{"compound": "zinc-blende GaSb", "space_group": "F-43m", "system": "Si on Ga's site, charge +1, no free-carrier scattering", "method": "r2SCAN + T-matrix and Boltzmann transport", "remark": "this method missed its lab check on dopants that give free carriers; the defect's scattering is probably a little low", "critical defect concentration for a 10% drop in κ_L at 300 K [per cm³]": 6.1e+19}
{"compound": "amorphous gallium zinc oxide with an atomic Ga:Zn ratio of 5:1", "system": "O atom (bonded to 2 Ga and 1 Zn; 2.48 Å from the defect) at interstitial H (charge -1; as a hydroxyl; nearest metals Ga at 2.3 Å, Ga at 2.4 Å, Ga at 2.4 Å, Ga at 2.9 Å and Ga at 3.0 Å)", "method": "LAK on r2SCAN geometries", "remark": "such values missed their lab check; a learned potential made the glass; metals trap two of the electrons, and in HSE06 such forms are almost never as stable as charge +1", "¹⁷O QCC (C_Q) [MHz]": 4.75}